First-principles data

## Zn<sub>2</sub>Ti<sub>3</sub>O<sub>8</sub> (P6<sub>3</sub>mc, No. 186)
HSE results
remark: or more
electron mass in HSE06, in the heaviest direction: 50 mₑ

## Y<sub>5</sub>Ge<sub>3</sub>N (P6<sub>3</sub>/mcm, No. 193)
r²SCAN+rVV10 results
shear modulus: 64 GPa
Young's modulus: 156 GPa

## Mg3ZnTe4 (P-43m), Sb on Te's site
the study of a defect in HSE06 (with r²SCAN+rVV10's lattice and size correction) results
defect's donor level by HSE06, below the conduction-band bottom: 2.41 eV
defect's acceptor level by HSE06, above the valence-band top: 0.97 eV
defect's deepest level by HSE06, from the nearer band edge: 0.97 eV

## WBSe (R-3m)
r²SCAN+rVV10 results
barrier to sliding: 2.95 meV/Å²
barrier to sliding, at the harder gap if there are two: 2.95 meV/Å²